DFT results

RuVNi2Si8 (P4/mmm); PET-OMat-S (machine-learned potential); V/N 14.2 A^3/atom